According to r2SCAN, the (100) face of orthorhombic Y2ScAu (#44) (t_film = 7.1 Å) has an E_surf of 1.22 J/m^2.